- cubic WO3: r²SCAN electronic contribution to the dielectric constant 7.84, lowest Γ-point optical vibrational wavenumber -306 cm⁻¹, highest zone-centre vibrational frequency including the LO shift 927 cm⁻¹; vs measured: WO3 (P21/c): electronic permittivity 5 (300 K)
- NbO2Cl in P21/m: r²SCAN electronic contribution to the dielectric constant 4.96
- Te2O3F2 in Pmn21, No. 31: r²SCAN electronic contribution to the dielectric constant 3.22
- SmSbO4 in P21/c, No. 14: r²SCAN electronic contribution to the dielectric constant 4.11, lowest Γ-point optical vibrational wavenumber 66 cm⁻¹, highest zone-centre vibrational frequency including the LO shift 784 cm⁻¹, average frequency of the IR-active modes 174 cm⁻¹